[r2SCAN+rVV10] 4H-SiC (000-1) surface with the remaining sites H-covered, reaction SiCl3CH3(g) → SiCl2CH3* + Cl* (dissociative adsorption) at two neighbouring top atoms (bare C and bare C), 0.98 nm² simulation cell: d(Si–C) at the TS (bond formed) = 3.35 Å, d(Cl–C) at the TS (bond formed) = 2.17 Å, transition-state interatomic distance of the Si–Cl bond broken in the reaction = 2.14 Å, lower bound on the magnitude of the imaginary frequency at the transition state = 135 1/cm